DFT results

Formula, Theory, Remark, Result
step in which adsorbed CH₃C(C)CHC(CH)CH₃ and adsorbed O react to give adsorbed CH₃C(C)CHC(C)CH₃ and adsorbed OH on Ru(0001), harmonic transition-state theory on r2SCAN+rVV10//rev-vdW-DF2, the same calculation in rev-vdW-DF2 missed its lab check on barriers, "log10 of the forward rate coefficient in s⁻¹ per surface site at 200 °C, for unit coverages of the reactants -1.8; log10 of the forward rate coefficient in s⁻¹ per surface site at 300 °C, for unit coverages of the reactants 0.9; log10 of the forward rate coefficient in s⁻¹ per surface site at 400 °C, for unit coverages of the reactants 2.8; common logarithm of the rate constant of the back reaction in s⁻¹ per site, at 300 °C and unit coverages 3.5"
"loss of one H atom from adsorbed NH₂NH to the Mo(110) surface, leaving NHNH* and H*", harmonic transition-state theory on rev-vdW-DF2, this method missed its lab check on barriers, "log10(kf/s⁻¹) at 200 °C 5.1; log10(kf/s⁻¹) at 300 °C 6.6; log10(kf/s⁻¹) at 400 °C 7.6; common logarithm of the rate constant of the back reaction in s⁻¹ per site, at 300 °C and unit coverages -2.0"
Langmuir–Hinshelwood step cyclo[CCCH₂CH₂CCHCH₂CH](a) + O(a) → cyclo[CCCH₂CH₂CCCH₂CH](a) + OH(a) over Ir(111), harmonic transition-state theory on RPBE//rev-vdW-DF2, -, "log10 of the forward rate coefficient in s⁻¹ per surface site at 200 °C, for unit coverages of the reactants -0.5; log10 of the forward rate coefficient in s⁻¹ per surface site at 300 °C, for unit coverages of the reactants 2.0; log10 of the forward rate coefficient in s⁻¹ per surface site at 400 °C, for unit coverages of the reactants 3.8; common logarithm of the rate constant of the back reaction in s⁻¹ per site, at 300 °C and unit coverages 3.1"
conversion of H₂O* + O* into 2 OH* on the Rh(111) slab, harmonic transition-state theory on optB88-vdW//rev-vdW-DF2, the same calculation in rev-vdW-DF2 missed its lab check on barriers; a lower minimum lies just before the saddle, "log10 of the forward rate coefficient in s⁻¹ per surface site at 200 °C, for unit coverages of the reactants 8.7; log10 of the forward rate coefficient in s⁻¹ per surface site at 300 °C, for unit coverages of the reactants 9.2; log10 of the forward rate coefficient in s⁻¹ per surface site at 400 °C, for unit coverages of the reactants 9.5"
reaction Al(C2H5)2(Cp)* → Al(C2H5)2* + (Cp)* on Al-terminated Al3Ta(110), harmonic transition-state theory on RPBE//rev-vdW-DF2, "the reactant is unbound in this method, so this means little", log10(kf/s⁻¹) at 200 °C 12.0; log10(kf/s⁻¹) at 300 °C 12.2; log10(kf/s⁻¹) at 400 °C 12.3
the reaction cyclo[CH2CH2CH2CH2CHCH]* → cyclo[CH2CH2CH2CHCHCH]* + H* on Cu(111), harmonic transition-state theory on optB88-vdW//rev-vdW-DF2, the same calculation in rev-vdW-DF2 missed its lab check on barriers, "log10(kf/s⁻¹) at 200 °C 1.4; log10(kf/s⁻¹) at 300 °C 3.3; log10(kf/s⁻¹) at 400 °C 4.7; common logarithm of the rate constant of the back reaction in s⁻¹ per site, at 300 °C and unit coverages 8.7; log10 of the fraction of gas-phase collisions with the surface that lead to reaction at 300 °C -6.8"